Q: What does r²SCAN+D3(BJ)-ATM give for PoTe3Cl4 (space group Cm)?
A: The energy of mixing from PoCl and TeCl in the C2/m structure is -1.876 meV/atom.